Computed values

Task: estimate the harmonic transition-state theory on rev-vdW-DF2 result for the elementary step CH2CCHC* → CH2C* + CHC* on Ir(111) at an O precoverage of 3.9 nm⁻² (in-plane cell area 1.03 nm²) (remark: this method missed its lab check on clean surfaces' barriers).
Answer: log10(k_f/s⁻¹) at 200 °C -0.9, log10(k_f/s⁻¹) at 300 °C 1.7, log10(k_f/s⁻¹) at 400 °C 3.5 and log10 of the site-normalized backward rate constant in s⁻¹ at unit coverages, 300 °C 4.9

Q: What does harmonic transition-state theory on RPBE//rev-vdW-DF2 give for the reaction Ru(cymene)(chd)* → Ru(chd)* + cymene* on Ru(10-15) precovered with 0.6 cymene per nm² (1.69 nm² cell, chd: 1,3-cyclohexadiene, cymene: p-cymene) (remark: an adsorbate's ring lies on the surface, and has nearly left its metal; it may split as it lands; the barrier may be far too high, as the path may not begin at the reactant's lowest pose; the search may have missed a lower arrangement of the layer; may be too fast, as any rise to the separated fragments isn't counted)?
A: The log10(k_f/s⁻¹) at 200 °C is 2.8, the log10(k_f/s⁻¹) at 300 °C is 4.6 and the log10(k_f/s⁻¹) at 400 °C is 5.8.

Q: What does harmonic transition-state theory on rev-vdW-DF2 give for the reaction Si2H6* → SiH3SiH2* + H* on Si-terminated Mo3Si(110) precovered with 17.7 F per nm² (1.35 nm² cell) (remark: this method missed its lab check on clean surfaces' barriers; the surface itself rearranges; it may split as it lands; the layer rearranges into a higher form than its reference, and a lower one may exist)?
A: The log10(k_f/s⁻¹) at 200 °C is -16.9, the log10(k_f/s⁻¹) at 300 °C is -12.1 and the log10(k_f/s⁻¹) at 400 °C is -8.7.

Q: What does harmonic transition-state theory on RPBE//rev-vdW-DF2 give for the reaction HfCpNCl2* → HfCpCl2* + N* on Hf/N-terminated HfN(100) (remark: the saddle has no imaginary mode on a rigid slab)?
A: The log10(k_f/s⁻¹) at 200 °C is -9.1, the log10(k_f/s⁻¹) at 300 °C is -5.4, the log10(k_f/s⁻¹) at 400 °C is -2.7 and the log10 of the site-normalized backward rate constant in s⁻¹ at unit coverages, 300 °C is 9.6.

Task: estimate the harmonic transition-state theory on RPBE//rev-vdW-DF2 result for the reaction SiClN(CH3)2* → N(CH3)2* + SiCl* on Mo/Si-terminated tetragonal MoSi2(110).
Answer: log10(k_f/s⁻¹) at 200 °C 4.2, log10(k_f/s⁻¹) at 300 °C 5.8, log10(k_f/s⁻¹) at 400 °C 7.0 and log10 of the site-normalized backward rate constant in s⁻¹ at unit coverages, 300 °C 5.4

Q: What does harmonic transition-state theory on RPBE//rev-vdW-DF2 give for the reaction Ti(N(CH3)2)2Cl2* → Ti(CH3NCH2)(N(CH3)2)Cl2* + H* on Si-terminated C54-TiSi2(111) precovered with 5.1 I per nm² (in-plane cell area 1.36 nm²) (remark: may be too fast, as any rise to the separated fragments isn't counted; the reactant is unbound in this method, so this means little)?
A: The log10(k_f/s⁻¹) at 200 °C is 0.7, the log10(k_f/s⁻¹) at 300 °C is 2.7 and the log10(k_f/s⁻¹) at 400 °C is 4.1.

Task: estimate the harmonic transition-state theory on RPBE//rev-vdW-DF2 result for the reaction Zr(CH3)2Cp2* → Zr(cyclo[CCHCHCHCH])(CH3)2(Cp)* + H* on Si-terminated ZrSi2(021) (axes c < a < b) (remark: a lower path, on which other bonds change too, may exist).
Answer: log10(k_f/s⁻¹) at 200 °C -5.6, log10(k_f/s⁻¹) at 300 °C -2.6, log10(k_f/s⁻¹) at 400 °C -0.5, log10 of the site-normalized backward rate constant in s⁻¹ at unit coverages, 300 °C -3.6 and log10 of the reactive sticking coefficient at 300 °C -22.5

Q: What does harmonic transition-state theory on optB88-vdW//rev-vdW-DF2 give for the reaction CC(O)CHC(CF2)O* → CCCHC(CF2)O* + O* on Al/Cu-terminated θ-CuAl2(101) (remark: the same calculation in rev-vdW-DF2 missed its lab check on barriers)?
A: The log10(k_f/s⁻¹) at 200 °C is 6.3, the log10(k_f/s⁻¹) at 300 °C is 7.6, the log10(k_f/s⁻¹) at 400 °C is 8.6 and the log10 of the site-normalized backward rate constant in s⁻¹ at unit coverages, 300 °C is -3.8.

Q: What does harmonic transition-state theory on RPBE//rev-vdW-DF2 give for the surface reaction SiHI3(a) → SiI3(a) + H(a) on the Si termination of HfSi(210) (unit cell axes b < c < a) (remark: an adsorbate has partly split; it probably has a faster way to split; only an estimate, as no saddle converged; further bonds break past the saddle)?
A: The log10(k_f/s⁻¹) at 200 °C is 4.5, the log10(k_f/s⁻¹) at 300 °C is 6.0, the log10(k_f/s⁻¹) at 400 °C is 7.0 and the log10 of the site-normalized backward rate constant in s⁻¹ at unit coverages, 300 °C is 1.7.

Q: What does harmonic transition-state theory on rev-vdW-DF2 give for the dissociation of adsorbed Cp into adsorbed cyclo[CCHCHCHCH] and an adsorbed H atom on Pt(111) (remark: this method missed its lab check on barriers)?
A: The log10(k_f/s⁻¹) at 200 °C is 0.6, the log10(k_f/s⁻¹) at 300 °C is 2.9, the log10(k_f/s⁻¹) at 400 °C is 4.5 and the log10 of the site-normalized backward rate constant in s⁻¹ at unit coverages, 300 °C is 8.1.

Q: What does harmonic transition-state theory on r²SCAN+rVV10//rev-vdW-DF2 give for the reaction Co(acac)* + H* → Co* + Hacac* on Co/Si-terminated CoSi2(110) (Hacac: acetylacetone (enol), acac: acetylacetonate) (remark: the same calculation in rev-vdW-DF2 missed its lab check on barriers; the saddle is only one stage's, and another may be higher; DFT didn't follow the whole path)?
A: The log10 k_fwd (s⁻¹ per site, unit coverages) at 200 °C is -3.2, the log10 k_fwd (s⁻¹ per site, unit coverages) at 300 °C is -0.4, the log10 k_fwd (s⁻¹ per site, unit coverages) at 400 °C is 1.7 and the log10 of the site-normalized backward rate constant in s⁻¹ at unit coverages, 300 °C is -0.8.

Q: What does harmonic transition-state theory on rev-vdW-DF2 give for *MoBr4 + *H → *MoBr3 + *HBr over Mo/N-terminated β-phase Mo2N(001) (remark: this method missed its lab check on barriers; the program warned about an electronic state; close to its periodic image, so may depend on the cell's size; a much lower path may exist; the path's real top is probably higher; probably too high; only an estimate, as no saddle converged; a reactant or product has no intact minimum)?
A: The log10 k_fwd (s⁻¹ per site, unit coverages) at 200 °C is -15.1, the log10 k_fwd (s⁻¹ per site, unit coverages) at 300 °C is -9.8 and the log10 k_fwd (s⁻¹ per site, unit coverages) at 400 °C is -6.1.

Task: estimate the harmonic transition-state theory on rev-vdW-DF2 result for the reaction (EtCp)* → cyclo[C(CHCH3)CHCHCHCH]* + H* on Rh(100) (remark: this method missed its lab check on barriers).
Answer: log10(k_f/s⁻¹) at 200 °C 11.1, log10(k_f/s⁻¹) at 300 °C 11.3, log10(k_f/s⁻¹) at 400 °C 11.4 and log10 of the site-normalized backward rate constant in s⁻¹ at unit coverages, 300 °C 6.7

Task: estimate the harmonic transition-state theory on r²SCAN+rVV10//rev-vdW-DF2 result for the reaction Al(C2H5)3* → Al(C2H5)2* + C2H5* on Al-terminated RuAl(100) precovered with 1.9 chd per nm² (1.61 nm² cell, chd: 1,3-cyclohexadiene) (remark: the same calculation in rev-vdW-DF2 missed its lab check on clean surfaces' barriers; the barrier may be too high, as the path starts above the reactants' lowest state; may be too fast, as any rise to the separated fragments isn't counted).
Answer: log10(k_f/s⁻¹) at 200 °C -0.4, log10(k_f/s⁻¹) at 300 °C 2.1, log10(k_f/s⁻¹) at 400 °C 3.9 and log₁₀ of the reaction probability per gas-surface collision at 300 °C, without blocking by the layer -1.5

Task: estimate the harmonic transition-state theory on rev-vdW-DF2 result for the reaction Al(iPr-amd)Cl2* → AlCl2* + iPr-amd* on Al-terminated Ni2Al3(10-11) (iPr-amd: N,N'-diisopropylacetamidinate) (remark: this method missed its lab check on barriers).
Answer: log10(k_f/s⁻¹) at 200 °C 6.4, log10(k_f/s⁻¹) at 300 °C 7.8, log10(k_f/s⁻¹) at 400 °C 8.7, log10 of the site-normalized backward rate constant in s⁻¹ at unit coverages, 300 °C 1.6 and log10 of the reactive sticking coefficient at 300 °C 0.0

Task: estimate the harmonic transition-state theory on optB88-vdW//rev-vdW-DF2 result for Si3H8* → SiH3SiH2SiH2* + H* over Si-terminated TaSi2(10-12) in the presence of 7.9 CH3O per nm² (in-plane cell area 1.53 nm²) (remark: the same calculation in rev-vdW-DF2 missed its lab check on clean surfaces' barriers; the surface itself rearranges; the layer rearranges into a lower form than its reference; an adsorbed state may be short-lived; it may split as it lands; the layer has a lower arrangement that the search missed; counts from the reactant's rearranged layer; the top may be too high, as its layer is in a higher form than the reactant's; the search may have missed a lower arrangement of the layer; may include a further rebuilding of the surface; getting through the layer probably has a higher barrier).
Answer: log10(k_f/s⁻¹) at 200 °C -3.6, log10(k_f/s⁻¹) at 300 °C -1.1 and log10(k_f/s⁻¹) at 400 °C 0.6

Q: What does harmonic transition-state theory on RPBE//rev-vdW-DF2 give for the elementary step Zn(C2H5)2* → Zn(C2H5)* + C2H5* on Mo(110) at an F precoverage of 10.7 nm⁻² (in-plane cell area 1.12 nm²) (remark: the layer rearranges into a higher form than its reference, and a lower one may exist; an adsorbed state may be short-lived; the layer has a lower arrangement that the search missed; no saddle, as the path falls straight to the products; may be too fast, as any rise to the separated fragments isn't counted)?
A: The log10(k_f/s⁻¹) at 200 °C is 8.4, the log10(k_f/s⁻¹) at 300 °C is 9.0 and the log10(k_f/s⁻¹) at 400 °C is 9.5.

Q: What does harmonic transition-state theory on optB88-vdW//rev-vdW-DF2 give for the reaction Ni(CH3C(O)CHC(CH2)O)(acac)* → Ni(acac)* + CH3C(O)CHC(CH2)O* on Ni/Si-terminated NiSi(010) (axes b < a < c) (acac: acetylacetonate) (remark: the same calculation in rev-vdW-DF2 missed its lab check on barriers; the surface itself rearranges; a lower path, on which other bonds change too, may exist)?
A: The log10(k_f/s⁻¹) at 200 °C is 8.5, the log10(k_f/s⁻¹) at 300 °C is 9.2, the log10(k_f/s⁻¹) at 400 °C is 9.7 and the log10 of the site-normalized backward rate constant in s⁻¹ at unit coverages, 300 °C is 6.2.

Task: estimate the harmonic transition-state theory on RPBE//rev-vdW-DF2 result for the elementary step Co(CO)3(NO)* → Co(CO)3* + NO* over the Co/Si termination of CoSi(100) after deposition of 20.5 Co atoms per nm² (in-plane cell area 1.17 nm²) (remark: an adsorbed state may be short-lived; it may split as it lands; may be too fast, as any rise to the separated fragments isn't counted).
Answer: log10(k_f/s⁻¹) at 200 °C 12.6, log10(k_f/s⁻¹) at 300 °C 12.8 and log10(k_f/s⁻¹) at 400 °C 12.9

Task: estimate the harmonic transition-state theory on rev-vdW-DF2 result for the reaction iPr-amd* → CH3CH(CH3)NCCH3* + CH3CH(CH3)N* on Al/Cu-terminated η2-CuAl(001) (axes b < c < a) (iPr-amd: N,N'-diisopropylacetamidinate) (remark: this method missed its lab check on barriers).
Answer: log10(k_f/s⁻¹) at 200 °C 1.1, log10(k_f/s⁻¹) at 300 °C 3.1, log10(k_f/s⁻¹) at 400 °C 4.5 and log10 of the site-normalized backward rate constant in s⁻¹ at unit coverages, 300 °C 2.9

Q: What does harmonic transition-state theory on rev-vdW-DF2 give for the reaction Al(iPr-amd)(CH3)2* → Al(iPr-amd)(CH3)* + CH3* on Al-terminated NiAl(100) (iPr-amd: N,N'-diisopropylacetamidinate) (remark: this method missed its lab check on barriers)?
A: The log10(k_f/s⁻¹) at 200 °C is 8.6, the log10(k_f/s⁻¹) at 300 °C is 9.4, the log10(k_f/s⁻¹) at 400 °C is 9.9, the log10 of the site-normalized backward rate constant in s⁻¹ at unit coverages, 300 °C is 1.2 and the log10 of the reactive sticking coefficient at 300 °C is 0.0.

Task: estimate the harmonic transition-state theory on optB88-vdW//rev-vdW-DF2 result for Al(CH3)2* + CoCl2* → Al(CH3)2Cl* + CoCl* on Co(0001) (remark: the same calculation in rev-vdW-DF2 missed its lab check on barriers; the path may rise further; only an estimate, as no saddle converged; a reactant or product has no intact minimum; further bonds break past the saddle).
Answer: log10 k_fwd (s⁻¹ per site, unit coverages) at 200 °C 9.9, log10 k_fwd (s⁻¹ per site, unit coverages) at 300 °C 10.3 and log10 k_fwd (s⁻¹ per site, unit coverages) at 400 °C 10.7

Q: What does harmonic transition-state theory on RPBE//rev-vdW-DF2 give for the reaction Al(N(CH3)2)2Cl* → Al(N(CH3)2)Cl* + N(CH3)2* on Al-terminated D023-ZrAl3(110)?
A: The log10(k_f/s⁻¹) at 200 °C is 6.9, the log10(k_f/s⁻¹) at 300 °C is 8.1, the log10(k_f/s⁻¹) at 400 °C is 8.8, the log10 of the site-normalized backward rate constant in s⁻¹ at unit coverages, 300 °C is 3.0 and the log10 of the reactive sticking coefficient at 300 °C is -0.1.

Task: estimate the harmonic transition-state theory on rev-vdW-DF2 result for the reaction AlH3(N(CH3)3)* → AlH3* + N(CH3)3* on Al/Sc-terminated Al3Sc(111) precovered with 3.0 (Cp) per nm² (2.03 nm² cell) (remark: this method missed its lab check on clean surfaces' barriers; the surface itself rearranges; may include a further rebuilding of the surface; no saddle was found on the path; may be too fast, as any rise to the separated fragments isn't counted).
Answer: log10(k_f/s⁻¹) at 200 °C 7.9, log10(k_f/s⁻¹) at 300 °C 9.0 and log10(k_f/s⁻¹) at 400 °C 9.8